- Co₃Ni₂Si₁₀ in #71, ε_biax = -3% in the (100) plane: GFN1-xTB (tight binding) strain energy per atom 16.14 meV per atom, avg. in-plane stress (+ = tension) -6.488 GPa